Calculated properties

Within r2SCAN+rVV10, a single Au atom adsorbed on monolayer 1T-ZrS2 (remark: may depend on the cell and k-mesh) is found to have a distance to the nearest S atom (at its lowest site) of 2.39 Å, a height above the clean surface's outermost atom (at its lowest site) of 0.70 Å, a Bader charge (at its lowest site) of 0.10 e and a magnitude of its Hirshfeld spin moment (at its lowest site) of 0.00 μB. the loss of one H atom from adsorbed PH3 to the Co/Si-terminated CoSi2(110) surface, leaving PH2* and H* was studied in r2SCAN+rVV10//rev-vdW-DF2 (remark: not checked against measurements), where its reaction energy (each species adsorbed separately) equals -0.25 eV. Within HSE06+D3(BJ)//r2SCAN+rVV10, a 4-atom Mg cluster adsorbed on Si(111) whose top Si atoms each carry one CH3 (prior to any reaction with the substrate) (remark: the same calculation in r2SCAN+rVV10 missed its lab check) is found to have an energy of the heaped or upright form less the flat-lying form of -0.30 eV. the vapor-phase ligand metathesis of MoI4 with BCl3 giving MoClI3 and BCl2I was studied in transition-state theory with Eckart tunneling on ωB97M-V//ωB97X-D3(BJ) (remark: not checked against measurements), where its log10 of the rate constant in cm³ molecule⁻¹ s⁻¹ (100 °C, high-pressure limit) equals -19.7, its log10 of the rate constant in cm³ molecule⁻¹ s⁻¹ (200 °C, high-pressure limit) equals -18.5, its log10 of the rate constant in cm³ molecule⁻¹ s⁻¹ (300 °C, high-pressure limit) equals -17.8 and its log10 of the rate constant in cm³ molecule⁻¹ s⁻¹ (400 °C, high-pressure limit) equals -17.2. Within binary-encounter-Bethe (BEB) theory on G0W0 levels//ωB97X-D3(BJ), gaseous Si(CF3)F (name: fluoro(trifluoromethyl)silicon) (remark: not checked against measurements) is found to have an electron-impact ionization rate coefficient (Maxwellian electrons, kT = 2 eV) of 9.1e-17 m³/s, an electron-impact ionization rate coefficient (Maxwellian electrons, kT = 3 eV) of 8.5e-16 m³/s, an electron-impact ionization rate coefficient (Maxwellian electrons, kT = 5 eV) of 6.8e-15 m³/s and an electron-impact ionization rate coefficient (Maxwellian electrons, kT = 10 eV) of 4.4e-14 m³/s. Within r2SCAN+rVV10, a Ti atom (in Cl3Ti; bonded to 3 Cl, and to P of the surface) of the adsorbed product of the step TiCl4 → TiCl3* + Cl* on clean InP(110) (coverage 0.68 × 10¹⁴ cm⁻²) (remark: the product may have lower forms) is found to have a shortest bond length Ti-Cl of 2.16 Å, a longest bond length Ti-Cl of 2.23 Å, a bond length Ti-P (to the surface) of 2.34 Å and a height above the adsorbate-free surface's top heavy atom of 1.6 Å. Within r2SCAN+rVV10 + harmonic transition-state theory on rescaled rev-vdW-DF2 geometries and vibrations, inward phosphorus diffusion at TaSi2(10-12) (Si-terminated) (1.0 P/nm², most stable surface site → most stable subsurface site within the top 2.15 Å) (remark: not checked against measurements; rough, as the saddle is mainly a motion of other atoms) is found to have a log10 of the rate constant in s⁻¹ (200 °C) of -36.8, a log10 of the rate constant in s⁻¹ (300 °C) of -28.2 and a log10 of the rate constant in s⁻¹ (400 °C) of -22.1. Within binary-encounter-Bethe (BEB) theory on G0W0 levels//ωB97X-D3(BJ), gaseous ScCl3(PMe3) (name: trichloro(trimethylphosphine)scandium) (remark: not checked against measurements) is found to have a total electron-impact ionization cross section at 100 eV of 25.8 Å², a total electron-impact ionization cross section at 200 eV of 19.9 Å², a total electron-impact ionization cross section at 500 eV of 11.4 Å² and a total electron-impact ionization cross section at 1000 eV of 6.86 Å². A carbon-on-silicon antisite complexed with boron incorporated on the silicon sublattice (CSi–BSi) in 4H-SiC (space group P63mc, No. 186) (4H polytype, charge 0, spin 1/2, on the quasi-cubic site of Si and the quasi-cubic site of Si, about C1 symmetry, nucleus: C with 4 Si at 1.88 to 1.90 Å, 2.94 Å from the atom with the most spin) was studied in hybrid DFT (HSE06), where its isotropic ¹³C hyperfine coupling a equals 14.4 MHz, its axial ¹³C hyperfine coupling b (A∥ = a + 2b) equals 4.94 MHz, its net spin on the atom (in its Voronoi cell) equals 0.043 electrons, its net s spin on the atom (in its PAW sphere) equals 0.003 electrons and its net p spin on the atom (in its PAW sphere) equals 0.025 electrons. A Zn atom (bonded to 4 O; 3.88 Å from the defect) at an O vacancy (charge 0; the missing O was bonded to 1 In, 2 Ga and 1 Zn; nearest metals In at 1.6 Å, Ga at 2.0 Å, Zn at 2.1 Å, Ga at 2.2 Å and Zn at 3.6 Å) in amorphous In-Ga-Zn oxide (In:Ga:Zn = 1:3:2) was studied in DFT (r2SCAN) (remark: such values missed their lab check; a learned potential made the glass), where its quadrupole coupling C_Q of ⁶⁷Zn equals -18.8 MHz and its field-gradient asymmetry η equals 0.44. Within DD-PBE0 on HSE06 geometries, nitrogen incorporated on the oxygen sublattice complexed with nitrogen incorporated on the oxygen sublattice (NO–NO) in HfO2 (space group Pca21, No. 29) (charge +3, spin 1/2, on the O site with 3 Hf at a mean 2.10 Å and the O site with 4 Hf at a mean 2.18 Å, about C1 symmetry, nucleus: O with 3 Hf at 2.02 to 2.10 Å, 2.87 Å from the atom with the most spin) (remark: the electron may be partly the host's own; the sign means little, as η is near 1) is found to have a quadrupole coupling eQVzz/h of ¹⁷O of 1.01 MHz. Within r2SCAN with half a core hole, an O atom (of a hydroxyl; neighbours Zn at 2.04 Å (which has 4 O), In at 2.17 Å (6 O), In at 2.24 Å (5 O); H at 0.979 Å; 0.98 Å from the defect) at interstitial H (charge +1; as a hydroxyl; nearest metals Zn at 2.5 Å, In at 2.5 Å, In at 2.7 Å, In at 2.7 Å and In at 2.8 Å) in amorphous ternary oxide containing indium and zinc in a mole ratio of 1 to 2 (smeared by 1 eV, energy axis anchored to the peak position measured for ZnO) (remark: such values missed their lab check; a learned potential made the glass) is found to have an onset of the O K-edge absorption (where the cross-section reaches 0.25 Mb) of 533.95 eV, a centroid of the O K-edge absorption (over 528 to 548 eV) of 540.22 eV, a peak energy of the O K-edge absorption (1st of 3 peaks) of 536.1 eV, a peak energy of the O K-edge absorption (2nd of 3 peaks) of 540.3 eV and a peak energy of the O K-edge absorption (3rd of 3 peaks) of 546.7 eV. Within PBE0-D3(BJ)//ωB97X-D3(BJ), the gas-phase dissociative electron attachment e⁻ + Nb(CF3)Cl4 → NbCl4 + CF3⁻ (remark: not checked against measurements) is found to have a thermochemical threshold energy at 0 K of -0.16 eV. N2H4* dissociation to NH2NH* + H* on CO/Mo(321) with 9.0 CO species/nm² (periodic surface cell of 1.11 square nanometres) was studied in harmonic transition-state theory on RPBE//rev-vdW-DF2 (remark: the layer rearranges into a lower form than its reference; the layer has a lower arrangement that the search missed; counts from the reactant's rearranged layer; the search may have missed a lower arrangement of the layer), where its log10 of the forward rate constant in s⁻¹ (200 °C) equals 1.1, its log10 of the forward rate constant in s⁻¹ (300 °C) equals 3.2 and its log10 of the forward rate constant in s⁻¹ (400 °C) equals 4.7. The recoil ejection of AlF2 from the surface of fluorinated α-Al2O3(0001), with 15.3 bridging F per nm², then modified (O replaced by 2 F: 1.5 per nm²) (one run with AlF2 recoiling as a unit at an initial 11.42 eV along the outward normal, bound to the surface by 3 Al–F bonds, its Al starting 1.10 Å below the uppermost atom, 1.37 nm² supercell at 0 K) was studied in r2SCAN molecular dynamics, where its kinetic energy of the AlF2 along the normal (at 94.11 fs) equals 2.15 eV. The recoil ejection of Ga from the surface of clean In0.5Ga0.5As(110) surface (11.49 eV recoil of an Ga lying 0.84 Å below the topmost atom (3 Ga-As bonds to the surface) at 50° to the outward normal, random open azimuth, 1.46 nm² supercell, 0 K, one trajectory) was studied in r2SCAN molecular dynamics, where its rise of the Ga (at 117.13 fs) equals 3.54 Å, its rise of the Ga (at 137.31 fs) equals 4.00 Å, its rise of the Ga (at 164.89 fs) equals 4.53 Å and its rise of the Ga (at 193.82 fs) equals 5.00 Å. The band of the Mo-O stretch of O bonded to Mo and two Ti (one mode per cell) at the reacting site before the step MoO2Cl* → MoO2* + Cl* (earlier: MoO2Cl2 dissociates at its bond to Cl) on bare anatase TiO2(101) (1.2 nm² cell) was studied in r2SCAN+rVV10 (remark: such values missed their lab check in r2SCAN+rVV10), where its harmonic wavenumber equals 776 cm-1. Within DD-RSH-CAM, lithium incorporated on the boron sublattice (LiB) in h-BN (space group P63/mmc, No. 194) is found to have a transition level above valence band (+1/0) of 1.22 eV and a transition level below conduction band (+1/0) of 5.51 eV. Within harmonic transition-state theory on r2SCAN+rVV10//rev-vdW-DF2, the reaction AlH3(N(CH3)3)* → AlH3* + N(CH3)3* on Al/Ni-terminated NiAl(110) precovered with 1.2 iPr-amd per nm² (1.64 nm² cell, iPr-amd: N,N'-diisopropylacetamidinate) (remark: the same calculation in rev-vdW-DF2 missed its lab check on clean surfaces' barriers; only an estimate, as no saddle converged; may be too fast, as any rise to the separated fragments isn't counted) is found to have a log10 of the forward rate constant in s⁻¹ (200 °C) of 5.6, a log10 of the forward rate constant in s⁻¹ (300 °C) of 7.1, a log10 of the forward rate constant in s⁻¹ (400 °C) of 8.2 and a log10 of the reaction probability per collision from the gas (300 °C, if the layer doesn't block it) of 0.0. Within PBEsol ΔSCF on r2SCAN+rVV10 geometries, a Sr atom (bonded to 10 C, and to 3 O of the surface) of intact adsorbed SrCp2 on hydroxylated α-cristobalite SiO2(101) (single silanols, 4.9 OH/nm²) (coverage 0.61 × 10¹⁴ cm⁻²) (remark: its lab check passed, but had no case like this; its calibration, in a metal, may not carry over) is found to have a core-level Sr 3d5/2 binding energy (from the vacuum level of the adsorbate-free surface, calibrated to one measured line) of 138.32 eV. Within hybrid DFT (HSE06), interstitial N in zinc-blende GaAs (space group F-43m) (net spin 0 μB at charge +1 and 1 μB at charge 0, in a metastable form at charge +1) is found to have a transition level above valence band (+1/0) of 0.01 eV and a transition level below conduction band (+1/0) of 1.34 eV. Within DFT (r2SCAN), a single H substituting for one O in amorphous In–Sb oxide of composition In:Sb = 5:1 (q = -1, d(H–In) = 1.83 Å, 2.11 Å, d_min(H···O) = 2.55 Å) (remark: a learned potential made the glass; this method's wavenumbers just missed their lab check) is found to have a highest harmonic wavenumber of H of 1486 cm-1 and a Bader charge of H of -0.46 e. Within DFT (r2SCAN), polar orthorhombic (Pca21) HfO2 with Sn on 6.25% of the cation sites ((111) film at +2% biaxial strain, one quasi-random Hf30Sn2O64 cell, uniform polarization reversal with oxygen crossing the cation planes, through Pbcm) (remark: not checked against measurements) is found to have a switching barrier of 203.6 meV per formula unit, an energy of the reversed state relative to the start, with the dopants left in place of 5.6 meV per formula unit and a spontaneous polarization (half the charge switched along c) of 76.6 μC/cm². Within HSE06 on r2SCAN geometries, an O atom (bonded to 1 Ga and 2 Zn; 3.54 Å from the defect) at interstitial H (charge -1; as a hydroxyl; nearest metals Ga at 2.4 Å, Ga at 2.6 Å, Zn at 2.7 Å, Ga at 2.8 Å and Ga at 2.8 Å) in amorphous ternary oxide containing gallium and zinc in a mole ratio of 1 to 1 (remark: such values missed their lab check; a learned potential made the glass; metals trap two of the electrons) is found to have a quadrupole coupling C_Q of ¹⁷O of 5.30 MHz.